Relaxed structures from a DFT study of the step H2 → H* + H* (H2 dissociates at a bond to H) on Ru(0001), with a quarter layer of O in hcp hollows (2×2)

They can include metastable forms, forms that only their symmetry keeps from distorting, and reference structures, such as a clean host or a free molecule. Many lattices were held, and may come from another functional. Learned potentials proposed many of the starting structures, and made any amorphous part.

A slab (2 H, 4 O and 64 Ru atoms), relaxed in r2SCAN+rVV10 with the first 32 atoms held:
70
Lattice="10.788 0 0 -5.394 9.3427 0 0 0 18" pbc="T T F"
Ru 0 1.557 4.75
Ru 2.697 1.557 4.75
Ru 5.394 1.557 4.75
Ru 8.091 1.557 4.75
Ru -1.348 3.893 4.75
Ru 1.349 3.893 4.75
Ru 4.046 3.893 4.75
Ru 6.743 3.893 4.75
Ru -2.697 6.229 4.75
Ru 0 6.229 4.75
Ru 2.697 6.229 4.75
Ru 5.394 6.229 4.75
Ru -4.045 8.564 4.75
Ru -1.348 8.564 4.75
Ru 1.349 8.564 4.75
Ru 4.046 8.564 4.75
Ru 1.349 0.779 6.876
Ru 4.045 0.779 6.876
Ru 6.743 0.779 6.876
Ru 9.44 0.779 6.876
Ru 0 3.114 6.876
Ru 2.697 3.114 6.876
Ru 5.394 3.114 6.876
Ru 8.091 3.114 6.876
Ru -1.348 5.45 6.876
Ru 1.349 5.45 6.876
Ru 4.046 5.45 6.876
Ru 6.743 5.45 6.876
Ru -2.697 7.786 6.876
Ru 0 7.786 6.876
Ru 2.697 7.786 6.876
Ru 5.394 7.786 6.876
Ru 2.698 1.528 9.012
Ru 8.094 1.526 9.022
Ru 0.006 1.553 8.966
Ru 5.398 1.555 8.977
Ru -1.32 3.902 9.016
Ru 1.325 3.907 9.013
Ru 4.07 3.907 9.012
Ru 6.72 3.907 9.013
Ru -2.69 6.225 8.968
Ru 0.006 6.199 9.016
Ru 2.704 6.226 8.966
Ru 5.396 6.196 9.027
Ru -4.017 8.579 9.028
Ru -1.371 8.578 9.013
Ru 1.376 8.578 9.022
Ru 4.019 8.58 9.009
Ru 2.703 3.111 11.007
Ru 8.086 3.116 11.012
Ru -0.005 7.789 11.012
Ru 3.973 0.74 11.107
Ru 6.83 0.728 11.116
Ru 9.361 0.73 11.115
Ru 1.428 0.755 11.15
Ru -0.002 3.209 11.106
Ru 5.391 3.196 11.106
Ru -1.252 5.394 11.105
Ru 1.265 5.403 11.107
Ru 6.685 5.389 11.147
Ru 5.378 7.795 11.068
Ru -2.672 7.866 11.147
Ru 2.699 7.876 11.114
Ru 4.107 5.393 11.15
H 5.389 6.33 12.18
H -4.135 8.518 12.179
O -0.025 1.601 12.262
O 5.404 1.551 12.252
O -2.624 6.186 12.267
O 2.646 6.227 12.262

A slab (2 H, 4 O and 64 Ru atoms), relaxed in rev-vdW-DF2 with the first 32 atoms held:
70
Lattice="10.788 0 0 -5.394 9.3427 0 0 0 18" pbc="T T F"
Ru 0 1.557 4.75
Ru 2.697 1.557 4.75
Ru 5.394 1.557 4.75
Ru 8.091 1.557 4.75
Ru -1.348 3.893 4.75
Ru 1.349 3.893 4.75
Ru 4.046 3.893 4.75
Ru 6.743 3.893 4.75
Ru -2.697 6.229 4.75
Ru 0 6.229 4.75
Ru 2.697 6.229 4.75
Ru 5.394 6.229 4.75
Ru -4.045 8.564 4.75
Ru -1.348 8.564 4.75
Ru 1.349 8.564 4.75
Ru 4.046 8.564 4.75
Ru 1.349 0.779 6.876
Ru 4.045 0.779 6.876
Ru 6.743 0.779 6.876
Ru 9.44 0.779 6.876
Ru 0 3.114 6.876
Ru 2.697 3.114 6.876
Ru 5.394 3.114 6.876
Ru 8.091 3.114 6.876
Ru -1.348 5.45 6.876
Ru 1.349 5.45 6.876
Ru 4.046 5.45 6.876
Ru 6.743 5.45 6.876
Ru -2.697 7.786 6.876
Ru 0 7.786 6.876
Ru 2.697 7.786 6.876
Ru 5.394 7.786 6.876
Ru 2.698 1.533 9.017
Ru 8.094 1.529 9.028
Ru 0.006 1.553 8.976
Ru 5.398 1.555 8.986
Ru -1.324 3.901 9.02
Ru 1.328 3.905 9.017
Ru 4.067 3.905 9.017
Ru 6.723 3.904 9.018
Ru -2.69 6.225 8.978
Ru 0.006 6.203 9.021
Ru 2.704 6.227 8.976
Ru 5.396 6.199 9.031
Ru -4.019 8.577 9.032
Ru -1.367 8.576 9.018
Ru 1.374 8.576 9.029
Ru 4.022 8.578 9.014
Ru 2.703 3.111 11.024
Ru 8.086 3.116 11.03
Ru -0.004 7.788 11.03
Ru 3.976 0.743 11.12
Ru 6.827 0.73 11.129
Ru 9.367 0.734 11.128
Ru -0.002 3.204 11.119
Ru 5.391 3.194 11.12
Ru -1.256 5.396 11.118
Ru 1.269 5.406 11.119
Ru 5.38 7.795 11.081
Ru 2.699 7.872 11.128
Ru 1.426 0.758 11.16
Ru 4.102 5.394 11.159
Ru 6.691 5.392 11.158
Ru -2.671 7.859 11.159
H 5.391 6.323 12.208
H -4.127 8.519 12.208
O -0.024 1.602 12.291
O 5.404 1.552 12.28
O -2.622 6.185 12.298
O 2.646 6.228 12.291

A slab (2 H, 4 O and 64 Ru atoms), relaxed in PBEsol with the first 32 atoms held:
70
Lattice="10.788 0 0 -5.394 9.3427 0 0 0 18" pbc="T T F"
Ru 0 1.557 4.75
Ru 2.697 1.557 4.75
Ru 5.394 1.557 4.75
Ru 8.091 1.557 4.75
Ru -1.348 3.893 4.75
Ru 1.349 3.893 4.75
Ru 4.046 3.893 4.75
Ru 6.743 3.893 4.75
Ru -2.697 6.229 4.75
Ru 0 6.229 4.75
Ru 2.697 6.229 4.75
Ru 5.394 6.229 4.75
Ru -4.045 8.564 4.75
Ru -1.348 8.564 4.75
Ru 1.349 8.564 4.75
Ru 4.046 8.564 4.75
Ru 1.349 0.779 6.876
Ru 4.045 0.779 6.876
Ru 6.743 0.779 6.876
Ru 9.44 0.779 6.876
Ru 0 3.114 6.876
Ru 2.697 3.114 6.876
Ru 5.394 3.114 6.876
Ru 8.091 3.114 6.876
Ru -1.348 5.45 6.876
Ru 1.349 5.45 6.876
Ru 4.046 5.45 6.876
Ru 6.743 5.45 6.876
Ru -2.697 7.786 6.876
Ru 0 7.786 6.876
Ru 2.697 7.786 6.876
Ru 5.394 7.786 6.876
Ru 2.698 1.53 8.992
Ru 8.094 1.527 9.002
Ru 0.005 1.553 8.953
Ru 5.397 1.555 8.962
Ru -1.322 3.902 8.995
Ru 1.326 3.906 8.993
Ru 4.069 3.906 8.992
Ru 6.721 3.905 8.993
Ru -2.69 6.225 8.955
Ru 0.006 6.2 8.996
Ru 2.704 6.227 8.953
Ru 5.396 6.195 9.003
Ru -4.017 8.579 9.003
Ru -1.369 8.577 8.993
Ru 1.376 8.577 9.001
Ru 4.019 8.58 8.989
Ru 2.702 3.111 10.977
Ru 8.086 3.116 10.981
Ru -0.004 7.789 10.981
Ru 5.379 7.794 11.028
Ru 3.975 0.741 11.07
Ru 6.826 0.73 11.077
Ru 9.364 0.732 11.078
Ru 1.424 0.756 11.108
Ru -0.002 3.206 11.07
Ru 5.39 3.194 11.071
Ru -1.256 5.396 11.067
Ru 1.267 5.405 11.069
Ru 4.103 5.395 11.108
Ru 6.687 5.393 11.107
Ru -2.674 7.862 11.106
Ru 2.699 7.874 11.079
H 5.393 6.318 12.134
H -4.123 8.519 12.133
O -0.024 1.599 12.214
O 5.404 1.551 12.203
O -2.626 6.188 12.219
O 2.648 6.227 12.214
